At the HSE06 level, ordered In1.25Ga0.75Te5 (I-4) shows a theoretical minimum direct energy gap of 1.52 eV and a theoretical band gap with SOC of 1.45 eV. At the r2SCAN level, CoAl5(BO3)6 (P-3) shows a formation energy per atom of -2.8 eV per atom. According to r2SCAN, from the Fermi surface, GeAs4 (R-3m) has a mean plasma energy ħω_p from r²SCAN of 10.82 eV. According to r2SCAN+rVV10, Sn2TeSe (Pmc21) (temperature: 300) has a lattice contribution to the c-axis thermal conductivity at 300 K from Boltzmann transport theory at the r2SCAN level of 0.67 W/(m·K). According to r2SCAN, Si7N9 (P2_1/m) has a shear modulus μ of 95 GPa and an elastic modulus (E) of 240 GPa. According to r2SCAN+U, barium tungstate-II has a shear modulus μ of 33 GPa and an elastic modulus (E) of 84 GPa. According to DD-r2SCANH with spin-orbit coupling, Zr4O7(O2) (P1) has a lowest direct band-to-band transition energy minus band gap in DD-r2SCANH of 0.05 eV. According to r2SCAN, BaAuO2 (P4/mmm) has a theoretical band gap of 0.0 eV. According to HSE06, La4In2O9 (P2_1/c) has a theoretical minimum direct energy gap of 4.04 eV. According to r2SCAN+rVV10, Li4CoCuN2 (P6/mmm) has a V/N of 11 Å³/atom. At the an independent-particle absorption spectrum (r2SCAN+rVV10, shifted to HSE06's gap) level, InS (indium monosulfide) (P6_3/mmc) shows a theoretical absorption onset relative to the band gap of 0.09 eV, a Δn(589 nm) of 0.210 and an optical constant n at 589 nm of 2.79. According to HSE06, Cs2PbSi (I4_1/a) has a formation energy per atom of -0.2 eV per atom.